| Crystal | Functional | Energy relative to the hcp structure [meV/atom] |
|---|---|---|
| omega-phase Ti | MEAM (force field) | 60.98 |